[r²SCAN+rVV10] fluorine-passivated wurtzite ZnO(10-10) with 11.9 fluorine atoms per nm², reaction Zn* + 2 F* + 2 PEt3(g) → Zn vacancy + ZnF2(PEt3)2(g) at a top Zn atom (originally bonded to 4 F and 1 O), 1.34 nm² surface cell (remark: not checked against measurements; the surface is metastable, as it has a lower form): ΔE_rxn per atom removed (overall reaction) = 0.36 eV
[rev-vdW-DF2//r²SCAN+rVV10] bulk SnF4 [I4/mmm], etch reaction SnF4(s) + 2 HCl(g) → SnF2Cl2(g) + 2 HF(g) (remark: only r2SCAN+rVV10 has a lab check's verdict): ΔE_rxn per atom removed (overall reaction) = 0.67 eV